barium hexafluoroplumbate (BaPbF6) (space group No. 148) by MN15-L → theoretical band gap 4.2 eV